## tungsten disilicide (I4/mmm), complex of one W atom on an Si site and one Si vacancy
PBEsol + transition-state theory with r2SCAN vibrations results
remark: the same calculation in r2SCAN missed its lab check on diffusion in compounds
log10 of the defect diffusivity in the basal plane in cm²/s at 300 °C: -13.2

## surface V_Si on PdSi(001) (MnP prototype, Si termination), ideal surface with the energetically preferred termination
PBEsol + transition-state theory with r2SCAN vibrations results
remark: the same calculation in r2SCAN missed its lab check on pure metals' adatoms; its lowest form is 2 × Si vacancy plus Si adatom; a lower path may exist; a lower form of the defect may exist; may depend on the cell's size; may not be converged with the cell's size; this ideal face wouldn't be stable in equilibrium
log10 D of the defect itself, not weighted by its concentration, in cm²/s at 300 °C along [010]: -12.5